SrCaYRuO6 (Pc, no. 7), He_i center
functional: r2SCAN meta-GGA
binding energy of one added He atom: -1.20 eV
volume that one added He atom takes up: 3.9 Å³
change of the cell's net moment with one He atom added: 0.00 μB

NbCrSi (P-62m, no. 189), He_i center
functional: r2SCAN meta-GGA
binding energy of one added He atom: -4.09 eV
volume that one added He atom takes up: 6.2 Å³
change of the cell's net moment with one He atom added: -0.15 μB

ZrNb5C4 (C2/m, no. 12), He_i center
functional: r2SCAN meta-GGA
binding energy of one added He atom: -2.91 eV
volume that one added He atom takes up: 4.3 Å³
change of the cell's net moment with one He atom added: 0.00 μB

MgHgSeS (R3m, no. 160), He_i center
functional: r2SCAN+rVV10
binding energy of one added He atom: -0.44 eV
volume that one added He atom takes up: 4.0 Å³
change of the cell's net moment with one He atom added: 0.00 μB

V3GeC (Cmcm, no. 63), He_i center
functional: r2SCAN meta-GGA
binding energy of one added He atom: -3.97 eV
volume that one added He atom takes up: 6.7 Å³
change of the cell's net moment with one He atom added: 0.00 μB

BiIn3Te2 (I4/mmm), interstitial He
functional: r2SCAN+rVV10
binding energy of one added He atom: -0.95 eV
volume that one added He atom takes up: 9.3 Å³
change of the cell's net moment with one He atom added: 0.00 μB

Hf2ZrAlN (Cmcm, no. 63), He_i center
functional: r2SCAN meta-GGA
remark: in a cell of 20 atoms
binding energy of one added He atom: -3.01 eV
volume that one added He atom takes up: 4.4 Å³

ZrNbAl6 (P4/mmm), interstitial He
functional: r2SCAN meta-GGA
binding energy of one added He atom: -3.47 eV
volume that one added He atom takes up: 9.2 Å³
change of the cell's net moment with one He atom added: 0.00 μB

spinel Co3S4, He_i center
functional: r2SCAN meta-GGA
binding energy of one added He atom: -1.12 eV
volume that one added He atom takes up: 5.4 Å³
change of the cell's net moment with one He atom added: 0.00 μB

TiIrO4 (Cmmm, no. 65), He_i center
functional: r2SCAN meta-GGA
binding energy of one added He atom: -1.78 eV
volume that one added He atom takes up: 1.8 Å³
change of the cell's net moment with one He atom added: 1.41 μB

ZrRh3Ge2 (P63/mmc, no. 194), He_i center
functional: r2SCAN meta-GGA
binding energy of one added He atom: -2.79 eV
volume that one added He atom takes up: 6.0 Å³
change of the cell's net moment with one He atom added: 0.00 μB

Li5As4 (C2/m, no. 12), He_i center
functional: r2SCAN meta-GGA
binding energy of one added He atom: -0.84 eV
volume that one added He atom takes up: 6.5 Å³
change of the cell's net moment with one He atom added: 0.00 μB

Hf3Cu4Si2 (P-62m, no. 189), He_i center
functional: r2SCAN meta-GGA
binding energy of one added He atom: -3.59 eV
volume that one added He atom takes up: 6.7 Å³
change of the cell's net moment with one He atom added: 0.00 μB

BaCu8P4 (I4/m, no. 87), He_i center
functional: r2SCAN meta-GGA
binding energy of one added He atom: -1.37 eV
volume that one added He atom takes up: 7.7 Å³
change of the cell's net moment with one He atom added: 0.00 μB

Hf2Al3C4 (P63/mmc), interstitial He
functional: r2SCAN meta-GGA
binding energy of one added He atom: -2.10 eV
volume that one added He atom takes up: 3.2 Å³
change of the cell's net moment with one He atom added: 0.00 μB

Nb5Si2As (I4/mcm, no. 140), He_i center
functional: r2SCAN meta-GGA
binding energy of one added He atom: -3.83 eV
volume that one added He atom takes up: 4.5 Å³
change of the cell's net moment with one He atom added: 0.00 μB